First-principles data

Compound, Symmetry, System, Functional, Remark, Result
zirconium disilicide, Cmcm, "one O atom captured by the Zr monovacancy, O coordinated by 2 Si, vacancy formation energy included, O from H2O releasing H2, removed Zr referenced to elemental Zr", PBEsol on rescaled r2SCAN geometries, not checked against measurements, E_sol (no ZPE) 4.34 eV; ZPE-corrected solution energy (ZPE from r2SCAN) 4.12 eV
"Si(100)-(2×1), with one Br on each dimer atom", -, "etch step (*Si)2SiBr2 + Br(g) → (*Si)SiBr3 + *Si• (Br• breaking the Si-Si back bond; once the site has reacted with 1 Br2), 1.18 nm² cell", r2SCAN+rVV10, this method missed its lab check on barriers; includes the strain of a crowded layer; its electronic state is in doubt; one ligand starts as a bridge to another atom; other bonds change too; semilocal DFT tends to lower or remove radicals' barriers, activation barrier in the reverse direction 1.52 eV
amorphous In-Ga mixed oxide with a molar In-to-Ga ratio of 1:2, -, "In atom (bonded to 5 O at 2.12 to 2.21 Å), pristine structure from quench run 8", r²SCAN, "such values missed their lab check, which had only other elements; a learned potential made the glass", ¹¹⁵In NMR quadrupolar coupling parameter C_Q -172 MHz; EFG asymmetry parameter η 0.84
amorphous Ga-Zn mixed oxide with a molar Ga-to-Zn ratio of 5:1, -, "102 O atoms, pristine structure from quench run 4", HSE06 on r2SCAN geometries, such values missed their lab check; a learned potential made the glass, mean absolute ¹⁷O quadrupolar coupling constant C_Q over all sites 4.93 MHz; average magnitude of C_Q(¹⁷O) for the 86 O atoms bonded to 3 metals 5.26 MHz; average magnitude of C_Q(¹⁷O) for the 15 O atoms bonded to 4 metals 3.05 MHz
Ca/Hf co-substituted wurtzite AlN with cation-site fractions of 16.7% Ca and 16.7% Hf, -, "(0001) film, 0% biaxial strain, one Al32Ca8Hf8N48 SQS, lowest-barrier unconstrained switching path found, 48 f.u.", HSE06 on r2SCAN+rVV10 geometries, not checked against measurements, ferroelectric switching energy barrier 34.7 meV per formula unit
bulk CdTe (F-43m) in which 6.25% of the tellurium sites are occupied by arsenic (impurity density 9.0×10²⁰ cm⁻³), -, "ordered neutral dopants, r2SCAN+rVV10 lattice parameters of the pristine host, spin-orbit coupling neglected", HSE06 on r2SCAN geometries, this method missed its lab check, "Burstein–Moss shift of the undoped host at the same hole concentration in the rigid-band approximation 0.392 eV; plasma effective mass of holes (undoped host, rigid bands, same carrier density) 0.616 mₑ; bare plasma frequency ωp of the pristine host under rigid-band p-type doping to the same carrier density 1.42 eV"
second transition state in the aqueous cleavage of the Si-N bond of Si(NHSiH3)2F-NHSiH3 (a cluster model of silicon nitride) by water (helped by acetic acid), -, "3 further explicit waters, etchant at 1 mol/L, associative path; at this point: H transfer", ωB97M-V/SMD//B3LYP-D4, -, bond order (Wiberg) of the Si–N linkage to the departing fragment 0.62; IAO charge on the central Si atom 1.78 e; leaving N atom charge (IAO) -1.08 e
Ti–N hydrolysis step in wet etching of surface-oxidized titanium nitride by aqueous acid (H3O⁺ on the TiF3-NHTi(OH)3 cluster), -, "hydrolytic pathway, 1 M etchant, 3 added explicit waters", ωB97M-V/SMD//B3LYP-D4, "this method missed its lab check; the change with temperature is unreliable; the metal has fewer neighbors than in many solids, so may react far more easily than its film; the metal may hold too few waters; ωB97M-V's barriers on metals are below measured ones; forms with a further bridge, which can be much lower, were left out", "ΔG‡(80 °C, largest rise from reactants or any earlier minimum) 40.5 kJ/mol; lg(k/s⁻¹) per bond from Eyring theory at 80 °C and c(etchant) = 1 mol/L 6.9; ΔG‡(160 °C, largest rise from reactants or any earlier minimum) 41.1 kJ/mol; lg(k/s⁻¹) per bond from Eyring theory at 160 °C and c(etchant) = 1 mol/L 8.0"
m-zirconium oxide, -, "substitutional Ir impurity at the Zr site, charge +1, spin 1, about C1 symmetry, nucleus: Zr with 7 O at 2.04 to 2.39 Å, 3.37 Å from the atom with the most spin", DD-PBE0 on HSE06 geometries, not checked against measurements; the ground state is unsure, quadrupole interaction constant eQV_zz/h for zirconium-91 -29.0 MHz
"coherent, periodic (001) multilayer of perovskite-phase SrTiO3 and CaTiO3", -, "stacking 3/1, all stresses relaxed, Pmc2₁ structure, pc axes, a no longer than b", r2SCAN+rVV10, not checked against measurements, unit-cell dimension a 3.884 Å; lattice constant b 3.884 Å; c 3.869 Å; formula unit volume Vfu 58.37 Å^3; mean octahedron–anion–octahedron bond angle 166.2 °; maximum deviation from 90° of the angles between lattice vectors 0.1 °
amorphous ZnSnO3, -, "reaction Zn-O + H2 → Zn-H + H-O of one molecule with one Zn-O bond, at one 2.07 Å bond picked as typical, with the attacked Zn bonded to 4 O, and the leaving O to 3 Zn and 1 Sn at angles of 80°, 109° and 125° to the bond", PBE0-D3(BJ) on r2SCAN+rVV10 geometries, not checked against measurements; a learned potential made the glass; other bonds change too; the search is unsure in glasses with a metal; the energy may include a settling of the glass, E(pre-reaction complex) − E(empty glass) − E(free molecule) 0.51 eV
gas-phase dissociative electron attachment e⁻ + S(OiPr)2 → S(OiPr) + OiPr⁻, -, -, PBE0-D3(BJ)//ωB97X-D3(BJ), not checked against measurements, minimum energy thermochemically required for the reaction at 0 K 1.00 eV